Computed values

[optB88-vdW] AuTl2 in I4/mcm, no. 140, (101)-oriented surface, 4.5 Å thick film: calculated band gap Eg = 0.00 eV; vs measured: bulk AuTl2 (CuAl2 type (C16), metastable, I4/mcm): band gap = 0 eV (a metal, no gap)
[HSE06] rock salt cesium iodide, (001)-oriented surface, 7.6 Å thick film: calculated band gap Eg = 4.91 eV; vs measured: bulk CsI (Pm-3m): band gap = 6.1 eV (300 K, Tl-activated scintillator)